Calculated properties

[CCSD(T)//ωB97X-D3(BJ)] the gas-phase dissociative ionization e⁻ + Co(CO)(NO)(N2) → Co(CO)(N2) + NO⁺ + 2 e⁻ (remark: not checked against measurements; some of this molecule's thresholds have a large triples correction): thermochemical threshold at 0 K = 10.81 eV
[RPBE on r2SCAN geometries] titanium [#194], vacancy-assisted lanthanum migration, on the Ti sublattice, in a pair with one Ti vacancy (remark: not checked against measurements): E_m in the (001) plane = 1.21 eV, upper bound on the migration barrier for three-dimensional diffusion = 1.26 eV, E_saddle,max (solute hops) − E_min (solute–vacancy pair) = 1.21 eV, solute–vacancy binding energy (positive = attractive) = 1.06 eV